First-principles data

1. Ga3AsSb2 (I-4m2), (100) surface, 8.5 Å film: HSE03 electron affinity (EA) 3.88 eV
2. monoclinic SnSSe (C2/m), nanosheet, layer count 1: PBE0@PBE electron affinity (EA) 4.67 eV
3. tetragonal PbF4 (I4/mmm), nanosheet, 2-layer: r²SCAN+D3(BJ) electron affinity (EA) 8.18 eV
4. trigonal ordered GaP0.5Sb0.5 (P3m1), (11-20) face, 4.1 Å thin film: PBE electron affinity (EA) 3.60 eV
5. Si3Ge2Sn (P3m1), (11-20) surface, 4.0 Å film, hydrogen-capped: PBEsol electron affinity (EA) 3.06 eV
6. rhombohedral ordered Sn0.25Si0.75 (R3m), (11-20) face, 6.1 Å film with H-terminated surfaces: PBE electron affinity (EA) 3.38 eV
7. tetragonal ordered Ge0.5Si0.5O2 (I41md), (110) face, 8.7 Å thin film: optB88-vdW electron affinity (EA) 5.94 eV
8. monoclinic VNbO5 (Cm), (010) face, 5.5 Å thin film: HSE06 electron affinity (EA) 4.34 eV